Simulation summary

At the r2SCAN level, tetragonal tristrontium silicate (Sr$_3$SiO$_5$) in P4/ncc shows a modulus of rigidity (G) of 51 GPa and a Young's modulus of 121 GPa.
According to r2SCAN+rVV10, PdSn4Te4 in P-43m has a modulus of rigidity (G) of 13 GPa and a Young's modulus of 35 GPa.